Computed values

Task: estimate the PBEsol result for YInN$_{2}$ [P4/nmm] (ε$_{biax}$ = -0.75% in the (001) plane).
Answer: energy relative to the unstrained cell 1.536 meV/atom and mean in-plane stress, positive in tension -2.280 GPa

Task: estimate the PET-OMat-S (machine-learned potential) result for Pt5Al3 [Pbam] (+2.4% biaxial strain in the (001) plane).
Answer: energy relative to the unstrained cell 10.50 meV/atom and mean in-plane stress, positive in tension 4.507 GPa

Task: estimate the PBEsol result for InAlO$_{3}$ [R32] (+2.25% [1-100] uniaxial strain, lateral dimensions fixed).
Answer: energy relative to the unstrained cell 5.350 meV/atom and uniaxial stress, positive in tension 7.470 GPa

Task: estimate the PBE result for a free-standing 2D crystal of MoSSe (uniaxial ε = +3.6% along the shortest lattice translation).
Answer: energy relative to the unstrained cell 12.08 meV/atom and uniaxial stress, positive in tension 3.477 N/m